Ru(0001) surface with a 1/4 ML p(2×2) oxygen adlayer in hcp hollow sites, surface Ru atom (bonded to 9 Ru, and to N of the adsorbate; 1.1 Å below the adsorbate-free surface's top heavy atom) beside intact adsorbed NF3, 0.99 nm⁻² coverage | r2SCAN+rVV10 (remark: at best metastable, as a reacted form is lower) | shortest bond length Ru-Ru: 2.61 Å | longest bond length Ru-Ru: 2.71 Å | bond length Ru-N (to the adsorbate): 2.19 Å